a-InGaZnO₄, O atom (bonded to 1 Ga and 2 Zn at 1.83 to 1.96 Å), quenched sample no. 2, free of defects
functional: r2SCAN with semicore states
remark: such values missed their lab check; a learned potential made the glass
¹⁷O quadrupole coupling C_Q (eQV_zz/h): 5.10 MHz

a-InGaZnO (In:Ga:Zn = 2:2:1), O atom (bonded to 3 Ga; 3.92 Å from the defect) at interstitial H (charge +1; as a hydroxyl; nearest metals Ga at 2.3 Å, Zn at 2.5 Å, Zn at 2.9 Å, In at 3.0 Å and In at 3.1 Å)
functional: r²SCAN
remark: such values missed their lab check; a learned potential made the glass
¹⁷O quadrupole coupling C_Q (eQV_zz/h): 4.85 MHz
asymmetry parameter of the nuclear quadrupole interaction: 0.46